* N2H4* dissociation to NH2NH* + H* on Cl/Ru(0001) with 5.9 Cl atoms/nm², periodic surface cell of 1.02 square nanometres: optB88-vdW//rev-vdW-DF2 (remark: the same calculation in rev-vdW-DF2 missed its lab check on clean surfaces' barriers) reaction barrier measured from the adsorbed reactant 1.27 eV, activation barrier for the back reaction starting from separately adsorbed products 1.21 eV, transition-state energy relative to that on the clean surface, both referenced to the gas phase 0.14 eV
* amorphous In-Ga-Zn oxide (In:Ga:Zn = 2:1:2), In atom (neighbours O at 2.10, 2.10, 2.12 and 2.13 Å; nearest metal Zn at 2.77 Å; 2.32 Å from the defect) with the most spin in its sphere at an O vacancy holding one H (charge 0; as H on metal; the missing O was bonded to 2 In and 1 Zn; nearest metals Zn at 1.8 Å, In at 2.2 Å, In at 2.3 Å, Zn at 2.9 Å and Ga at 3.5 Å): r2SCAN meta-GGA (remark: a learned potential made the glass; it may ionize in a larger cell; this form is never the stable one in HSE06) local s spin magnetization inside the PAW sphere 0.074 electrons, p spin population ρp inside the atom's PAW sphere 0.057 electrons, d contribution to the atomic spin moment inside the PAW sphere 0.015 electrons
* non-crystalline SnO2, one N2 molecule, at one cell's bottleneck, in a ring of 6 Sn and 6 O atoms, centred 1.32 Å from the nearest atom of the undisturbed glass, closest contact N to O 2.26 Å: r²SCAN+rVV10 (remark: not checked against measurements; a learned potential made the glass; bonds of the glass change; for the intact gas, which may also react with the glass; a lower path may be missing) permeation energy barrier ΔE_perm (top of the easiest pathway through the glass, with the free gas as zero) 5.31 eV, percolation barrier for diffusion through the glass, measured from the deepest site 3.14 eV, zero-point energy correction to the permeation barrier 0.07 eV
* SiH4* on NbSi2(10-12) (Si-terminated) with 9.1 Cl per nm² pre-adsorbed, periodic surface cell of 1.53 square nanometres: r²SCAN+rVV10//rev-vdW-DF2 (remark: the same calculation in rev-vdW-DF2 missed its lab check on clean surfaces; the surface itself rearranges; an adsorbed state may be short-lived; the layer has a lower arrangement that the search missed; the search may have missed a lower arrangement of the layer; may include a further rebuilding of the surface) adsorbate binding energy (negative = attractive) -0.25 eV